Within B3LYP, GeSiO4 in P-421m is found to have a calculated widest gap near the Fermi level of 5.178 eV and a calculated gap between filled and empty levels of 5.178 eV.
BaSrTi2O6 in P4mm was studied in SevenNet-0 (machine-learned potential), where its formation energy equals -3.2 eV/atom.
Measurements on NbC (Fm-3m) find a mean surface energy of 2.35 J/m². The (10-10) surface of NbC in P63/mmc (16.2 Å film) was studied in PBE, where its surface energy equals 2.5 J/m2.
orthorhombic InGa₂P₃(110) in Cmc2₁ (film thickness 7.7 Å) was studied in WC (remark: doubtful: it includes the strain energy of another functional's geometry), where its surface energy equals 0.7 J/m2.
Within PBEsol, substitutional Sn on the In site (next to 1 As and 3 P) in triclinic In₂Ga₄P₅As in P1 (1 out of 4) is found to have a lattice constant a of 4.016 Å, a lattice constant b of 6.510 Å, a lattice constant c of 10.45 Å, a mean distance from the doped site to its 4 nearest neighbours of 2.539 Å and a change in volume per atom of 0.753 %.
The (100) surface of Al3Sn in I4/mmm (10.6 Å film) was studied in r²SCAN (remark: doubtful: it includes the strain energy of another functional's geometry), where its surface energy equals 0.6 J/m2.
Within PBE, a neutral Ta vacancy (site 1 of 3) in Ta3NbSi4C8 in P3m1 (48-atom cell, from the pure elements) is found to have a formation energy of 4.2 eV.
trigonal ordered Ge₀.₂₅Si₀.₇₅(112̄0) in P3m1 (3.8 Å film with H-terminated surfaces) was studied in PBE, where its ionization potential equals 5.6 eV.
tetragonal TiMoC(100) in I4̄m2 (film thickness 6.4 Å) was studied in PBE, where its surface energy equals 2.1 J/m2.
A 2D sheet of NaAgBi₂Cl₈ was studied in PBEsol+D3(BJ), where its ionization potential equals 6.1 eV.
Within r²SCAN, the (11-20) surface of In2PSb in R-3m (4.0 Å film) is found to have a density of states within about 0.2 eV of the Fermi level of 0.176 states/eV per atom.
A neutral Ge vacancy (site 4 of 5) in Ge5Si11 in Pm (32-atom cell, Si-rich) was studied in LDA (remark: doubtful: it includes the strain energy of another functional's geometry), where its formation energy equals 3.3 eV.
Within r²SCAN, tetragonal Al₄PAs₂Sb in P4̄2m is found to have a hole mass (harmonic mean over directions) of 0.260 m_e, a shear modulus (Hill average) of 42.50 GPa, a Young's modulus (Hill average) of 106.7 GPa, an elastic constant C11 of 111.7 GPa, an elastic constant C12 of 52.90 GPa and an elastic constant C13 of 53.06 GPa.
Neutral Zn on the Al site in orthorhombic ZnGaAlO₄ in Imma (supercell of 28 atoms) was studied in mBJ, where its net spin moment of the cell equals 1 μB and its largest spin moment on one atom equals 0.157 μB.
Within PET-OMat-S (machine-learned potential), rhombohedral chromium(III) telluride in R3̄ is found to have a lowest optical phonon at the zone centre (negative if imaginary) of 77.86 cm⁻¹.
Within PBEsol, trigonal AlBN₂(112̄0) in P3m1 (film thickness 4.3 Å) is found to have a surface energy of 1.6 J/m2.
Within HSE06@PBE, the (100) surface of RbTlO in P4/nmm (10.2 Å film) is found to have an ionization potential of 3.9 eV.
Within HSE06+D3(BJ), trigonal InGa₂As₂Sb(112̄0) in P3m1 (film thickness 6.4 Å) is found to have an ionization potential of 5.3 eV.
Substitutional Al on the Si site in tetragonal GeSi₂N₄ in I4̄2d (1 out of 8) was studied in PBE, where its net spin moment of the cell equals 1 μB and its largest spin moment on one atom equals 0.120 μB.
A neutral La-on-Y antisite (site 1 of 3) in La2Y3LuO9 in Cm (30-atom cell) was studied in PBEsol, where its calculated widest gap near the Fermi level equals 3.569 eV and its calculated gap between filled and empty levels equals 3.569 eV.
Within LDA, cubic ordered In₀.₂₅Ga₀.₇₅Sb in P4̄3m is found to have a formation energy of -0.1 eV/atom.
Within PBE, N substituting for O (4-fold site) in M'-YTaO4 in P2/c (6.25% N) is found to have a net spin moment of the cell of 1 μB and a largest spin moment on one atom of 0.483 μB.
Within PBE, orthorhombic Pb₃S₂Se(100) in Imm2 (film thickness 8.6 Å) is found to have a mean distance to the nearest neighbour of 2.816 Å, a distance between the film's outermost nuclei of 6.905 Å and a shortest distance between two atoms of 2.779 Å.
trigonal MnPtTe₂(101̄0) in P3̄m1 (film thickness 11.1 Å) was studied in PBE, where its mean distance to the nearest neighbour equals 2.729 Å, its distance between the film's outermost nuclei equals 10.86 Å and its shortest distance between two atoms equals 2.704 Å.
Within rVV10, a 2D sheet of monoclinic titanium trisulfide in P2₁/m (3L) is found to have an electron affinity of 5.2 eV.
A 2D sheet of tetragonal zinc iodide in P4₂/nmc (3L) was studied in r2SCAN+D3(BJ), where its ionization potential equals 6.3 eV.
Within PBEsol, the (100) surface of MoSi2-type Zr2Pd in I4/mmm (6.6 Å film) is found to have a mean distance to the nearest neighbour of 2.733 Å, a distance between the film's outermost nuclei of 4.857 Å and a shortest distance between two atoms of 2.712 Å.
Within HSE06@PBE, hexagonal K₂Be₂AsP(112̄0) in P6̄m2 (film thickness 5.7 Å) is found to have a calculated smallest direct gap of 2.371 eV.
monoclinic Cr₃Se₄(001) (film thickness 11.4 Å) was studied in PBEsol, where its density of states within about 0.2 eV of the Fermi level equals 0.402 states/eV per atom, its spin polarisation near the Fermi level equals 94.89 % and its largest spin moment on one atom equals 3.617 μB.
Within HSE06@PBE, a neutral Se interstitial in Rb2Li2SeS in P21/m (24-atom cell) is found to have a calculated widest gap near the Fermi level of 3.381 eV and a calculated gap between filled and empty levels of 3.381 eV.
The (110) surface of FeCo2NiB2 in Fmm2 (7.2 Å film) was studied in BLYP (remark: doubtful: it includes the strain energy of another functional's geometry), where its surface energy equals 1.7 J/m2.
tetragonal Sr₂ZrTiO₆ in P4/m was studied in GW (G₀W₀@PBE), where its calculated band gap equals 3.9 eV.